Computed values

Sr on Si's site in 3C-SiC (F-43m) (charge +2, 2 unpaired electrons, no free-carrier scattering, 1e20 defects/cm³) was studied in HSE06 (partly with r2SCAN force constants) + T-matrix and Boltzmann transport (remark: the same calculation in r2SCAN missed its lab check on dopants that give free carriers; the defect's scattering is probably a little low; leaves out scattering by the defect's spin or reorientation; may not be converged in the phonon mesh; from a small supercell, whose images affect the defect strongly), where its lattice thermal conductivity reduction at 300 K equals 67 % and its defect contribution to the thermal resistivity at 300 K equals 3.8 m K/kW.
Within r2SCAN + T-matrix and Boltzmann transport, B on Ga's site in wurtzite GaN (P63mc) (neutral, 1e20 defects/cm³, averaged over directions) (remark: this method missed its lab check) is found to have a lattice thermal conductivity reduction at 300 K of 36 % and a defect contribution to the thermal resistivity at 300 K of 2.3 m K/kW.
Within HSE06 (partly with r2SCAN force constants) + T-matrix and Boltzmann transport, In on Si's site in diamond cubic Si (Fd-3m) (charge -1, no free-carrier scattering, 1e20 defects/cm³) (remark: the same calculation in r2SCAN missed its lab check on dopants that give free carriers) is found to have a lattice thermal conductivity reduction at 300 K of 56 % and a defect contribution to the thermal resistivity at 300 K of 7.4 m K/kW.
Li on Ge's site in diamond-cubic Ge (Fd-3m) (charge -3, Li relaxed off the site, like an interstitial beside a vacancy, no free-carrier scattering, 1e20 defects/cm³) was studied in r2SCAN + T-matrix and Boltzmann transport (remark: this method missed its lab check on dopants that give free carriers; rough, as its electronic state depends on the k-points; rough, as an atom is too loosely held to be harmonic; sensitive to a small gap between the defect's levels), where its lattice thermal conductivity reduction at 300 K equals 64 % and its defect contribution to the thermal resistivity at 300 K equals 29 m K/kW.
Ca on Ga's site in ZnInGaO4 (R3m) (ordered model, charge -1, no free-carrier scattering, 1e20 defects/cm³, averaged over directions) was studied in HSE06 (partly with r2SCAN force constants) + T-matrix and Boltzmann transport (remark: the same calculation in r2SCAN missed its lab check on dopants that give free carriers; the defect's scattering is probably a little low; the real, disordered material conducts heat much less well; probably a little high, from the phonon mesh), where its lattice thermal conductivity reduction at 300 K equals 10 % and its defect contribution to the thermal resistivity at 300 K equals 4.5 m K/kW.
Interstitial H (H(i)) in m-HfO2 (-1 charge state, 1 × 10²⁰ defects per cm³, excluding scattering by free carriers, isotropic average) was studied in HSE06 (partly with r2SCAN force constants) + T-matrix and Boltzmann transport (remark: the same calculation in r2SCAN missed its lab check on dopants that give free carriers; the defect's scattering is probably a little low; the host's anharmonic force constants fit less well than usual), where its lattice thermal conductivity reduction at 300 K equals 13 % and its defect contribution to the thermal resistivity at 300 K equals 12 m K/kW.
Within HSE06 (partly with r2SCAN force constants) + T-matrix and Boltzmann transport, Mg on Zn's site in wurtzite ZnO (P63mc) (neutral, 1e20 defects/cm³, averaged over directions) (remark: the same calculation in r2SCAN missed its lab check) is found to have a lattice thermal conductivity reduction at 300 K of 9.3 % and a defect contribution to the thermal resistivity at 300 K of 1.9 m K/kW.
Within HSE06 (partly with r2SCAN force constants) + T-matrix and Boltzmann transport, a B atom occupying a N lattice site (B(N)) in wurtzite AlN (-2 charge state, 1 × 10²⁰ defects per cm³, excluding scattering by free carriers, isotropic average) (remark: the same calculation in r2SCAN missed its lab check on dopants that give free carriers; the defect's scattering is probably a little low; the change in the bonds probably reaches beyond the atoms calculated) is found to have a lattice thermal conductivity reduction at 300 K of 44 % and a defect contribution to the thermal resistivity at 300 K of 2.3 m K/kW.
Interstitial Si (Si(i)) in zinc-blende BP (No. 216) (1 × 10²⁰ neutral defects per cubic centimeter) was studied in PBEsol (partly with r2SCAN force constants) + T-matrix and Boltzmann transport (remark: the same calculation in r2SCAN missed its lab check; from a small supercell, whose images affect the defect strongly), where its lattice thermal conductivity reduction at 300 K equals 65 % and its defect contribution to the thermal resistivity at 300 K equals 3.8 m K/kW.
Interstitial Zn in zinc-blende AlAs (F-43m) (charge +2, no free-carrier scattering, 1e20 defects/cm³) was studied in PBEsol (partly with r2SCAN force constants) + T-matrix and Boltzmann transport (remark: the same calculation in r2SCAN missed its lab check on dopants that give free carriers; the defect's scattering is probably a little low), where its lattice thermal conductivity reduction at 300 K equals 54 % and its defect contribution to the thermal resistivity at 300 K equals 16 m K/kW.
Within r2SCAN + T-matrix and Boltzmann transport, a Be atom occupying an In lattice site (Be(In)) in cubic InAs (No. 216) (charge -1, defect conc. 1E20 cm-3, w/o free-carrier scattering) (remark: this method missed its lab check on dopants that give free carriers; the defect's scattering is probably a little low; the host's gap nearly or wholly closes in this functional) is found to have a lattice thermal conductivity reduction at 300 K of 31 % and a defect contribution to the thermal resistivity at 300 K of 19 m K/kW.
Within PBEsol (partly with r2SCAN force constants) + T-matrix and Boltzmann transport, interstitial Cu (Cu(i)) in cubic InP (No. 216) (charge +1, defect conc. 1E20 cm-3, w/o free-carrier scattering) (remark: the same calculation in r2SCAN missed its lab check on dopants that give free carriers; the defect's scattering is probably a little low; rough, as an atom is too loosely held to be harmonic) is found to have a lattice thermal conductivity reduction at 300 K of 58 % and a defect contribution to the thermal resistivity at 300 K of 28 m K/kW.
Interstitial H (H(i)) in zinc-blende AlP (charge +1, defect conc. 1E20 cm-3, w/o free-carrier scattering) was studied in PBEsol (partly with r2SCAN force constants) + T-matrix and Boltzmann transport (remark: the same calculation in r2SCAN missed its lab check on dopants that give free carriers; the defect's scattering is probably a little low; rough, as an atom is too loosely held to be harmonic; rough, as it relaxed to another structure than r2SCAN's; that move may be an artifact of one k-point), where its lattice thermal conductivity reduction at 300 K equals 57 % and its defect contribution to the thermal resistivity at 300 K equals 16 m K/kW.
An As atom occupying a B lattice site (As(B)) in zinc-blende BN (charge +2, defect conc. 1E20 cm-3, w/o free-carrier scattering) was studied in HSE06 (partly with r2SCAN force constants) + T-matrix and Boltzmann transport (remark: the same calculation in r2SCAN missed its lab check on dopants that give free carriers; the defect's scattering is probably a little low; from a small supercell, whose images affect the defect strongly), where its lattice thermal conductivity reduction at 300 K equals 60 % and its defect contribution to the thermal resistivity at 300 K equals 1.6 m K/kW.
Within r2SCAN + T-matrix and Boltzmann transport, a substitutional Ru dopant (Ru(C)) in cubic diamond (C) (1 × 10²⁰ neutral defects per cubic centimeter) (remark: this method missed its lab check) is found to have a lattice thermal conductivity reduction at 300 K of 77 % and a defect contribution to the thermal resistivity at 300 K of 1.4 m K/kW.
A N atom occupying an O lattice site (N(O)) in α-Al2O3 (-1 charge state, 1 × 10²⁰ defects per cm³, excluding scattering by free carriers, isotropic average) was studied in HSE06 (partly with r2SCAN force constants) + T-matrix and Boltzmann transport (remark: the same calculation in r2SCAN missed its lab check on dopants that give free carriers; the defect's scattering is probably a little low), where its lattice thermal conductivity reduction at 300 K equals 3.5 % and its defect contribution to the thermal resistivity at 300 K equals 0.96 m K/kW.
A Zn atom occupying an In lattice site (Zn(In)) in cubic In2O3 (indium site of C2 point symmetry, charge q = -1, scattering from mobile carriers omitted, [defect] = 1 × 10²⁶ m⁻³) was studied in r2SCAN + T-matrix and Boltzmann transport (remark: this method missed its lab check on dopants that give free carriers; the defect's scattering is probably a little low), where its lattice thermal conductivity reduction at 300 K equals 4.3 % and its defect contribution to the thermal resistivity at 300 K equals 3.4 m K/kW.
Zn substituting for B in cubic boron arsenide (F-43m) (q = -1, n_def = 1 × 10²⁰ cm⁻³, no scattering by free carriers) was studied in HSE06 (partly with r2SCAN force constants) + T-matrix and Boltzmann transport (remark: the same calculation in r2SCAN missed its lab check on dopants that give free carriers), where its lattice thermal conductivity reduction at 300 K equals 90 % and its defect contribution to the thermal resistivity at 300 K equals 5.5 m K/kW.
Within HSE06 (partly with r2SCAN force constants) + T-matrix and Boltzmann transport, interstitial B (B(i)) in ZB GaAs (charge +1, defect conc. 1E20 cm-3, w/o free-carrier scattering) (remark: the same calculation in r2SCAN missed its lab check on dopants that give free carriers; the defect's scattering is probably a little low; from a small supercell, whose images affect the defect strongly) is found to have a lattice thermal conductivity reduction at 300 K of 49 % and a defect contribution to the thermal resistivity at 300 K of 21 m K/kW.
Within HSE06 (partly with r2SCAN force constants) + T-matrix and Boltzmann transport, As on Ge's site in rutile GeO2 (P42/mnm) (charge +1, no free-carrier scattering, 1e20 defects/cm³, averaged over directions) (remark: the same calculation in r2SCAN missed its lab check on dopants that give free carriers; the defect's scattering is probably a little low; the change in the bonds probably reaches beyond the atoms calculated) is found to have a lattice thermal conductivity reduction at 300 K of 3.6 % and a defect contribution to the thermal resistivity at 300 K of 0.72 m K/kW.
In on Ga's site in alpha-Ga2O3 (R-3c) (neutral, 1e20 defects/cm³, averaged over directions) was studied in PBEsol (partly with r2SCAN force constants) + T-matrix and Boltzmann transport (remark: the same calculation in r2SCAN missed its lab check), where its lattice thermal conductivity reduction at 300 K equals 5.0 % and its defect contribution to the thermal resistivity at 300 K equals 3.4 m K/kW.
Within r2SCAN + T-matrix and Boltzmann transport, Ca on Si's site in β-Si3N4 (P63/m) (charge -2, no free-carrier scattering, 1e20 defects/cm³, averaged over directions) (remark: this method missed its lab check on dopants that give free carriers; the defect's scattering is probably a little low; this method makes the pure crystal's conductivity far too high; a defect's relative effect may be much too large) is found to have a lattice thermal conductivity reduction at 300 K of 73 %.